Computed values

Q: What does PBEsol+D3(BJ) give for Mg2AgAlS4 (I-42m)?
A: The calculated direct band gap is 2.606 eV.

Task: estimate the DFT-HSE06 result for the (11-20) surface of HgGeSe (P3m1) (7.9 Å film).
Answer: calculated direct band gap 1.155 eV